- YInO3 (P63/mmc, No. 194): PBE E_form -2.54 eV atom⁻¹